Simulation summary

crystal & symmetry & case & method & average lateral strain [%] \\
\hline
SiTe2 & I-42d & -0.8% uniaxial strain along [001] & r2SCAN & 0.391 \\
tetragonal AlB2N2P & I-4m2, No. 119 & [110] axis strained uniaxially by -1.5% & r2SCAN & 0.383 \\
tetragonal CdS2Zn & P-4m2, No. 115 & [001] axis strained uniaxially by -0.8% & r2SCAN & 0.334 \\
Ga4AlBN6 & R3 & +2% uniaxial strain along [0001] & r2SCAN & -0.355 \\
trigonal Pb2S2SnTe & P-3m1, No. 164 & [0001] axis strained uniaxially by +1.2% & HSE06 & -0.381 \\
rhombohedral Al3VZr2 & R-3m, No. 166 & [0001] axis strained uniaxially by +2.4% & r2SCAN & -0.472 \\
chalcopyrite BCuSe2 & - & [001] axis strained uniaxially by -3% & r2SCAN & 1.081 \\
L10 PtV & - & [001] axis strained uniaxially by +2% & r2SCAN & -0.462 \\